Simulation summary

YAlO$_3$ [R$\bar{3}$c] | DFT (r2SCAN) | computed widest gap near the Fermi level: 5.662 eV | computed gap between filled and empty levels: 5.662 eV
CsK$_3$Au$_2$Sb$_2$ [Pm], neutral potassium interstitial, 32-atom cell, from the pure elements | AM05 (remark: doubtful: it includes the strain energy of another functional's geometry) | formation energy: 1.21 eV
Mn$_2$Fe$_2$Ni$_3$ [R3m], rhenium substitutional on manganese (next to 6 Mn and 6 Ni), 12.5% Re | DFT (r2SCAN) (remark: doubtful) | density of states within about 0.4 eV of the Fermi level: 0.795 states/eV per atom | spin polarisation near the Fermi level: -45.24 % | net spin moment of the cell: 53.38 μB | largest spin moment on one atom: 3.496 μB
Sn3GeO8 [C222] | DFT (r2SCAN) | lattice constant a: 5.549 Å | lattice constant b: 9.909 Å | lattice constant c: 5.562 Å
LiO [Pnma] | hybrid DFT (HSE06) | lattice constant a: 5.309 Å | lattice constant b: 3.958 Å | lattice constant c: 6.137 Å | density: 2.364 g/cm³ | mean distance to the nearest neighbour: 1.738 Å | shortest distance between two atoms: 1.483 Å [observed: LiO (hexagonal, P63/mmc): density = 2.31 g/cm³ (298 K)]
BaMgGa [P4/nmm], cadmium substitutional on gallium, 1 in 8 | PET-MAD-S 1.6 (machine-learned potential) | substitution energy: 0.37 eV
KCdAs [P4/nmm], (100) slab, 9.0 Å film | DFT (r2SCAN) | electron affinity: 2.63 eV
Hf3Rh2CuGaAl2 [Cm], Zn substituting for Al, 1 in 6 | hybrid DFT (HSE06) (remark: doubtful: the average over energy may be far from the value at the Fermi level itself, and can even change the other way) | density of states within about 0.4 eV of the Fermi level: 0.247 states/eV per atom
CoCu$_2$Al$_3$ [P3m1], neutral antisite cobalt on the aluminum sublattice (next to 9 Al and 3 Co), 54-atom cell, from the pure elements | DFT (r2SCAN) | formation energy: 0.10 eV
Ge$_4$S$_2$SeTe [P2$_1$/m], (010) slab, 9.8 Å film | WC (remark: doubtful: it includes the strain energy of another functional's geometry) | surface energy: 0.32 J/m²
Sr$_2$SbBr [I4$_1$/amd], (101) slab, 5.8 Å film | GW (G0W0@r²SCAN) | computed smallest direct gap: 2.924 eV
In$_3$AlAs$_2$Sb$_2$ [Pmm2], silicon substitutional on arsenic (next to 4 In), 1 in 8 | DFT (PBEsol) | substitution energy: 1.24 eV
SnGe$_5$Se$_5$Te [P3m1], neutral antisite germanium on the tellurium sublattice, 48-atom cell, from the pure elements | DFT (r2SCAN) (remark: doubtful: it includes the strain energy of another functional's geometry) | formation energy: 0.95 eV
Rb2NaMnO4 [P21/m], (010) surface, 11.9 Å film | hybrid DFT (HSE06) | mean distance to the nearest neighbour: 2.038 Å | distance between the film's outermost nuclei: 10.98 Å | shortest distance between two atoms: 1.657 Å
Mg$_2$Cr$_3$GaS$_8$ [R$\bar{3}$m], neutral antisite magnesium on the chromium sublattice, 28-atom cell, from the pure elements | DFT (r2SCAN) (remark: not the ground state) | formation energy: 0.60 eV
Zr10Ga3Sb3 [P-62m], neutral Zr vacancy (8-fold site), 32-atom cell | BLYP | density of states within about 0.4 eV of the Fermi level: 0.726 states/eV per atom
ScHfIr$_2$, slab cut parallel to the (100) plane, about 9 Å thick ({110} on the underlying cubic axes) | MS1 | density of states within about 0.2 eV of the Fermi level: 0.597 states/eV per atom
CaIrSn$_3$ [I4mm] | hybrid DFT (HSE06) | computed band gap: 0.00 eV
Hf2ZrIrAu2Al3 [Amm2] | r²SCAN+SOC | volume: 17.8 Å³ per atom
ScRhCu$_4$ [F$\bar{4}$3m], lutetium substitutional on scandium, 1 in 4 | r²SCAN+SOC | density of states within about 0.4 eV of the Fermi level: 0.588 states/eV per atom
Pt5In2 [Cccm], neutral In-on-Pt antisite (site 1 of 3), 28-atom cell, Pt-rich | hybrid DFT (HSE06) (remark: doubtful: it includes the strain energy of another functional's geometry) | formation energy: 1.69 eV
Pd2SnPbF12 [R-3m] | DFT (r2SCAN) | volume: 13.2 Å³ per atom
MgFeCr3AlO8 [R3m] | DFT (r2SCAN) (remark: not the ground state; doubtful: the run may have ended in a false, metastable or unconverged electronic or spin state) | density of states within about 0.4 eV of the Fermi level: 0.196 states/eV per atom | spin polarisation near the Fermi level: -99.98 %
corundum-type V2O3 [R-3c], Mg substituting for V, 1 in 16 | DFT (r2SCAN) | density of states within about 0.4 eV of the Fermi level: 0.433 states/eV per atom | spin polarisation near the Fermi level: 99.33 % | net spin moment of the cell: 29 μB | largest spin moment on one atom: 1.686 μB